Y2CoRu3 (R-3m), (10-11) surface, ending in half a plane of Ru over Y; r²SCAN; surface energy 1.91 J/m²
ZnCN2 (I-42d, No. 122), (110)-oriented surface, N-terminated, with C beneath; r²SCAN; surface energy 0.42 J/m²
CsCl-type BaSe, (211)-oriented surface, BaSe-terminated, with BaSe beneath; r²SCAN+rVV10; surface energy 0.59 J/m²
Ba3Mn2O8 (R-3m, No. 166), (01-12)-oriented surface, O-terminated, with Ba beneath; r²SCAN+U; surface energy 0.70 J/m²